Simulation summary

| formula | case | theory | remark | result |
|---|---|---|---|---|
| a-SiO2 with an OH site density of 4.1 sites/nm² | tetrakis(dimethylamido)hafnium adsorbed on a full inhibitor layer of 1,3-diisopropylimidazol-2-ylidene (bound by IiPr + H* → C9H17N2*; 0.7 per nm²), 1.45 nm² supercell | transition-state theory on r2SCAN+rVV10 | not checked against measurements; one patch of a glass that a learned potential made; the slab has a lower form; with estimated vibrations | Arrhenius activation energy of molecular desorption at 250 °C 1.40 eV; log10(A_des / s⁻¹) for molecular desorption at 250 °C 22.3; common logarithm of k_des in s⁻¹ for the molecularly adsorbed species leaving intact at 150 °C 5.6; common logarithm of k_des in s⁻¹ for the molecularly adsorbed species leaving intact at 250 °C 8.8; common logarithm of k_des in s⁻¹ for the molecularly adsorbed species leaving intact at 350 °C 11.0 |
| bare Mo(110) surface | MoCl5 adsorbed on a full inhibitor layer of 2,2,6,6-tetramethyl-3,5-heptanedione (enol) (bound by Hthd → C11H19O2* + ½ H2; 1.3 per nm²), less one molecule per cell,, 1.54 nm² supercell | transition-state theory on optB88-vdW//r2SCAN+rVV10 | not checked against measurements; its electronic state is in doubt; with estimated vibrations | Arrhenius activation energy of molecular desorption at 400 °C 6.58 eV; common logarithm of k_des in s⁻¹ for the molecularly adsorbed species leaving intact at 250 °C -45.3; common logarithm of k_des in s⁻¹ for the molecularly adsorbed species leaving intact at 400 °C -31.2; common logarithm of k_des in s⁻¹ for the molecularly adsorbed species leaving intact at 550 °C -22.2 |
| a-Si3N4 with 4.3 NH2/nm² and 4.3 NH/nm² | (ethylcyclopentadienyl)(pyrrolyl)ruthenium adsorbed on a full inhibitor layer of acetic acid (bound by AcOH + NH2* → C2H3O2* + NH3; 4.3 per nm²), 1.16 nm² supercell | transition-state theory on r2SCAN+rVV10 | not checked against measurements; one patch of a glass that a learned potential made; the slab has a lower form; with estimated vibrations | Arrhenius activation energy of molecular desorption at 250 °C 0.74 eV; log10(A_des / s⁻¹) for molecular desorption at 250 °C 18.0; common logarithm of k_des in s⁻¹ for the molecularly adsorbed species leaving intact at 150 °C 9.1; common logarithm of k_des in s⁻¹ for the molecularly adsorbed species leaving intact at 250 °C 10.8; common logarithm of k_des in s⁻¹ for the molecularly adsorbed species leaving intact at 350 °C 11.9 |
| a-HfO2 with an OH site density of 6.7 sites/nm² | butyltrihydroxysilane adsorbed, 1.19 nm² supercell | transition-state theory on r2SCAN+rVV10 | not checked against measurements; one patch of a glass that a learned potential made | Arrhenius activation energy of molecular desorption at 250 °C 1.88 eV; log10(A_des / s⁻¹) for molecular desorption at 250 °C 20.5; common logarithm of k_des in s⁻¹ for the molecularly adsorbed species leaving intact at 150 °C -1.9; common logarithm of k_des in s⁻¹ for the molecularly adsorbed species leaving intact at 250 °C 2.4; common logarithm of k_des in s⁻¹ for the molecularly adsorbed species leaving intact at 350 °C 5.3; common logarithm of k_des in s⁻¹ for the molecularly adsorbed species leaving intact at 450 °C 7.4 |
| clean TiN (100) facet | acetylacetone (enol) adsorbed, 1.16 nm² supercell | transition-state theory on optB88-vdW//r2SCAN+rVV10 | not checked against measurements | Arrhenius activation energy of molecular desorption at 250 °C 1.88 eV; common logarithm of k_des in s⁻¹ for the molecularly adsorbed species leaving intact at 150 °C -2.6; common logarithm of k_des in s⁻¹ for the molecularly adsorbed species leaving intact at 250 °C 1.8; common logarithm of k_des in s⁻¹ for the molecularly adsorbed species leaving intact at 350 °C 4.7; common logarithm of k_des in s⁻¹ for the molecularly adsorbed species leaving intact at 450 °C 6.7 |
| bare W(110) surface | Mo(CO)6 adsorbed on a full inhibitor layer of butylphosphonic acid (bound by BuPO3H2 → PC4H10O3* + ½ H2; 5.4 per nm²), 1.48 nm² supercell | transition-state theory on r2SCAN+rVV10 | not checked against measurements; with estimated vibrations | Arrhenius activation energy of molecular desorption at 250 °C 0.44 eV; log10(A_des / s⁻¹) for molecular desorption at 250 °C 16.4; common logarithm of k_des in s⁻¹ for the molecularly adsorbed species leaving intact at 150 °C 11.2; common logarithm of k_des in s⁻¹ for the molecularly adsorbed species leaving intact at 250 °C 12.2; common logarithm of k_des in s⁻¹ for the molecularly adsorbed species leaving intact at 350 °C 12.8 |
| OH-terminated amorphous Ta2O5 (4.7 groups/nm²) after MoCl5 chemisorption to give MoCl4* and Cl* (optimized product with one O lost from the surface to Mo) | H2 adsorbed, 1.27 nm² supercell | transition-state theory on HSE06-D3(BJ)//r2SCAN+rVV10 | not checked against measurements; one patch of a glass that a learned potential made; the precursor's own reaction is doubtful; the reference surface relaxed to a lower form; the slab has a lower form | Arrhenius activation energy of molecular desorption at 250 °C 0.05 eV; common logarithm of k_des in s⁻¹ for the molecularly adsorbed species leaving intact at 150 °C 12.1; common logarithm of k_des in s⁻¹ for the molecularly adsorbed species leaving intact at 250 °C 12.2; common logarithm of k_des in s⁻¹ for the molecularly adsorbed species leaving intact at 350 °C 12.2; common logarithm of k_des in s⁻¹ for the molecularly adsorbed species leaving intact at 450 °C 12.3 |
| bare (001) face of TiSi2 in the C54 structure (Strukturbericht notation) | MoCl5 adsorbed on a full inhibitor layer of acetylacetone (enol) (bound by Hacac → C5H7O2* + H*; 2.6 per nm²), less one molecule per cell,, 1.57 nm² supercell | transition-state theory on r2SCAN+rVV10 | not checked against measurements; the slab has a lower form; with estimated vibrations | Arrhenius activation energy of molecular desorption at 400 °C 5.62 eV; log10(A_des / s⁻¹) for molecular desorption at 400 °C 19.4; common logarithm of k_des in s⁻¹ for the molecularly adsorbed species leaving intact at 250 °C -34.8; common logarithm of k_des in s⁻¹ for the molecularly adsorbed species leaving intact at 400 °C -22.7; common logarithm of k_des in s⁻¹ for the molecularly adsorbed species leaving intact at 550 °C -15.1 |
| amorphous Al2O3 with 7.2 OH per nm² | MoO2Cl2 adsorbed on a full inhibitor layer of CF3COOH (bound by CF3COOH + OH* → C2O2F3* + H2O; 3.6 per nm²), less one molecule per cell,, 1.11 nm² cell | transition-state theory on HSE06-D3(BJ)//r2SCAN+rVV10 | not checked against measurements; one patch of a glass that a learned potential made; the slab has a lower form; with estimated vibrations | Arrhenius activation energy of molecular desorption at 400 °C 1.18 eV; common logarithm of k_des in s⁻¹ for the molecularly adsorbed species leaving intact at 250 °C 7.1; common logarithm of k_des in s⁻¹ for the molecularly adsorbed species leaving intact at 400 °C 9.7; common logarithm of k_des in s⁻¹ for the molecularly adsorbed species leaving intact at 550 °C 11.3 |
| hydroxylated w-ZnO(0001) with 5.6 bridging OH nm⁻² | butanethiol adsorbed, 1.08 nm² supercell | transition-state theory on optB88-vdW//r2SCAN+rVV10 | not checked against measurements; includes a rearrangement of the surface; the polar slab has an unscreened field | Arrhenius activation energy of molecular desorption at 250 °C 0.76 eV; common logarithm of k_des in s⁻¹ for the molecularly adsorbed species leaving intact at 150 °C 8.3; common logarithm of k_des in s⁻¹ for the molecularly adsorbed species leaving intact at 250 °C 10.0; common logarithm of k_des in s⁻¹ for the molecularly adsorbed species leaving intact at 350 °C 11.2; common logarithm of k_des in s⁻¹ for the molecularly adsorbed species leaving intact at 450 °C 12.0 |
| amorphous WO3 with 4.1 × 10¹⁴ OH/cm² (model of W native oxide) | MoCl5 adsorbed on a full inhibitor layer of bis(dimethylamino)dimethylsilane (bound by SiMe2(NMe2)2 + 2 H* → SiC4H13N* + C2H7N; 2.0 per nm²), less one molecule per cell,, 1.46 nm² supercell | transition-state theory on optB88-vdW//r2SCAN+rVV10 | not checked against measurements; one patch of a glass that a learned potential made; with estimated vibrations | Arrhenius activation energy of molecular desorption at 400 °C 1.79 eV; common logarithm of k_des in s⁻¹ for the molecularly adsorbed species leaving intact at 250 °C 0.0; common logarithm of k_des in s⁻¹ for the molecularly adsorbed species leaving intact at 400 °C 3.9; common logarithm of k_des in s⁻¹ for the molecularly adsorbed species leaving intact at 550 °C 6.3 |
| bare Ru(0001) surface | MoCl5 adsorbed on a full inhibitor layer of pyridine (bound by pyridine → pyridine*; 2.5 per nm²), 1.57 nm² supercell | transition-state theory on r2SCAN+rVV10 | not checked against measurements; with estimated vibrations | Arrhenius activation energy of molecular desorption at 400 °C 2.58 eV; log10(A_des / s⁻¹) for molecular desorption at 400 °C 18.6; common logarithm of k_des in s⁻¹ for the molecularly adsorbed species leaving intact at 250 °C -6.3; common logarithm of k_des in s⁻¹ for the molecularly adsorbed species leaving intact at 400 °C -0.7; common logarithm of k_des in s⁻¹ for the molecularly adsorbed species leaving intact at 550 °C 2.8 |
| amorphous TiO2 with 4.1 OH per nm² | tricarbonyl(trimethylenemethane)ruthenium adsorbed on a full inhibitor layer of trimethoxy(propyl)silane (bound by Si(nPr)(OMe)3 + H* → SiC5H13O2* + CH4O; 2.0 per nm²), less one molecule per cell,, 1.46 nm² cell | transition-state theory on HSE06-D3(BJ)//r2SCAN+rVV10 | not checked against measurements; one patch of a glass that a learned potential made; with estimated vibrations | Arrhenius activation energy of molecular desorption at 250 °C 0.81 eV; common logarithm of k_des in s⁻¹ for the molecularly adsorbed species leaving intact at 150 °C 7.9; common logarithm of k_des in s⁻¹ for the molecularly adsorbed species leaving intact at 250 °C 9.8; common logarithm of k_des in s⁻¹ for the molecularly adsorbed species leaving intact at 350 °C 11.0 |
| hydroxylated m-ZrO2(-111), bridging OH coverage 4.5 nm⁻² | tricarbonyl(trimethylenemethane)ruthenium adsorbed on a full inhibitor layer of butanethiol (bound by BuSH + OH* → C4H9S* + H2O; 3.0 per nm²), less one molecule per cell,, 1.33 nm² supercell | transition-state theory on HSE06-D3(BJ)//r2SCAN+rVV10 | not checked against measurements; with estimated vibrations | Arrhenius activation energy of molecular desorption at 250 °C 1.00 eV; common logarithm of k_des in s⁻¹ for the molecularly adsorbed species leaving intact at 150 °C 6.1; common logarithm of k_des in s⁻¹ for the molecularly adsorbed species leaving intact at 250 °C 8.4; common logarithm of k_des in s⁻¹ for the molecularly adsorbed species leaving intact at 350 °C 9.9 |
| bare Cu(111) surface | HfCl4 adsorbed on a full inhibitor layer of pivalic acid (bound by tBuCOOH → C5H9O2* + ½ H2; 3.4 per nm²), less one molecule per cell,, 1.48 nm² supercell | transition-state theory on optB88-vdW//r2SCAN+rVV10 | not checked against measurements; the inhibitors move aside, over an unknown barrier; with estimated vibrations | Arrhenius activation energy of molecular desorption at 250 °C 1.91 eV; common logarithm of k_des in s⁻¹ for the molecularly adsorbed species leaving intact at 150 °C -6.0; common logarithm of k_des in s⁻¹ for the molecularly adsorbed species leaving intact at 250 °C -1.6; common logarithm of k_des in s⁻¹ for the molecularly adsorbed species leaving intact at 350 °C 1.4 |